First-principles data

DD-r²SCANH with spin-orbit coupling run on monoclinic CsLiO (P21/c) finished: calculated E_g = 5.2 eV
r²SCAN+rVV10 run on tetragonal Li2PbHgTe4 (I-42m) finished: calculated E_g = 0.2 eV
HSE06 hybrid DFT run on rhombohedral Ni2FeTaO6 (R3) finished: calculated E_g = 3.7 eV
DD-RSH-CAM with spin-orbit coupling run on rhombohedral Rb6K2Na3InAl4F24 (R-3m) finished: calculated E_g = 7.4 eV
HSE06 hybrid DFT run on orthorhombic Be4SeS3 (Pmn21) finished: calculated E_g = 4.5 eV
HSE06 with spin-orbit coupling run on Li13InNb14O28 (R3) finished: calculated E_g = 1.8 eV
r2SCAN meta-GGA run on perovskite gadolinium scandium oxide finished: calculated E_g = 4.6 eV
r2SCAN meta-GGA run on monoclinic MgSc2SiO6 (P21/c) finished: calculated E_g = 5.2 eV